Computed values

With WC, we obtain for rhombohedral NaScAg2Cl6 in R3 a calculated minimum direct band gap of 2.865 eV.
With r2SCAN, we obtain for rhombohedral Pb2Zn3S4Se in R3m a calculated minimum direct band gap of 1.035 eV.
With HSE06, we obtain for monoclinic YGaAl2N4 in C2/m (constrained to the InGaAl2N4 lattice) a calculated minimum direct band gap of 3.088 eV.
With mBJ, we obtain for carbon dioxide phase III a calculated minimum direct band gap of 9.957 eV.